The (11$\bar{2}$0) facet of Ag$_2$BaIn$_4$Rh (#166) (film thickness 6.9 Å) was studied in DFT-PBEsol, where its electron work function equals 3.89 eV.

Within hybrid DFT (HSE06), the (10$\bar{1}$0) facet of GaMgSc (#194) (film thickness 4.1 Å) is found to have an electron work function of 3.42 eV.

Within DFT-PBEsol, the (101) facet of CoMo$_2$Ti$_3$ (#123) (film thickness 11.6 Å) is found to have an electron work function of 3.71 eV.

Within DFT-PBEsol, the (010) facet of C$_5$Ta$_2$Ti$_3$ (#71) (film thickness 6.5 Å) is found to have an electron work function of 3.86 eV.

The (10$\bar{1}$0) facet of IrScY (#189) (film thickness 6.1 Å) was studied in HLE17, where its electron work function equals 3.13 eV.

The (110) facet of AgAuIn (#107) (film thickness 4.5 Å) was studied in OFR2, where its electron work function equals 4.15 eV.

A slab cut parallel to the (001) plane of CaIn$_2$Ir$_4$Sn$_4$ (~14 Å thick, indexed on the ordered crystal's axes) was studied in MS-B86bl, where its electron work function equals 4.60 eV.

Within vdW-DF-C09, the (0001) facet of Cr$_3$N$_2$ (#167) (film thickness 4.7 Å) is found to have an electron work function of 5.63 eV.

A slab cut parallel to the (100) plane of Fe$_2$O$_3$ (roughly 10 angstroms thick) was studied in DFT-PBEsol, where its electron work function equals 4.61 eV.

The (110) facet of AlSc$_2$Zn (#123) (film thickness 7.0 Å) was studied in mBEEF, where its electron work function equals 4.05 eV.

The (100) facet of NiV (#129) (film thickness 8.8 Å) was studied in DFT (r2SCAN), where its electron work function equals 4.09 eV.

Within DFT (LDA), the (110) facet of Au$_3$La$_3$Pd$_2$ (#63) (film thickness 7.7 Å) is found to have an electron work function of 3.41 eV.

Within DFT (LDA), the (10-10) surface of Zr3CoNi2Al3 (P-62m) (17.6 Å film) is found to have an electron work function of 3.95 eV.

A slab cut parallel to the (100) plane of AlMo (~8 Å thick, outermost Al replaced by Ti) was studied in hybrid DFT (HSE06), where its electron work function equals 3.95 eV.

Within vdW-DF2, a 2D form of AsSnTe$_3$ (#160) (1 monolayer) is found to have an electron work function of 5.22 eV.

The (0001) facet of Mo$_2$Ti$_2$V (#166) (film thickness 9.0 Å) was studied in DFT-PBEsol, where its electron work function equals 3.56 eV.

Cl$_{\mathrm{S}}$ (site 1 of 3) in a sheet of AlInS$_3$ (site fraction 1/24) was studied in hybrid DFT (HSE06) (remark: doubtful), where its electron work function equals 4.30 eV.

The (110) facet of CaLa$_2$Mg (#123) (film thickness 14.1 Å) was studied in WC, where its electron work function equals 2.13 eV.

The (10$\bar{1}$0) facet of AuBi$_2$Ni (#164) (film thickness 7.5 Å) was studied in vdW-DF3-opt1, where its electron work function equals 4.44 eV.

Within rVV10, a slab cut parallel to the (110) plane of CrMo (~10 Å thick, outermost Cr replaced by W) is found to have an electron work function of 5.17 eV.

Within DFT-PBEsol, a slab cut parallel to the (100) plane of GeLaTa (about 8 Å thick, orientation given in the ordered crystal's axes, with scandium in place of the outermost lanthanum) is found to have an electron work function of 4.11 eV.

Within DFT (r2SCAN), the (0001) facet of BaPb$_3$ (#166) (film thickness 14.3 Å) is found to have an electron work function of 3.19 eV.

Within DFT-PBEsol, the (110) facet of AsSn$_3$Te$_2$ (#139) (film thickness 12.1 Å) is found to have an electron work function of 4.43 eV.

A slab cut parallel to the (100) plane of Ca$_2$MgPt$_2$ (roughly 9 angstroms thick) was studied in optB88-vdW, where its electron work function equals 2.69 eV.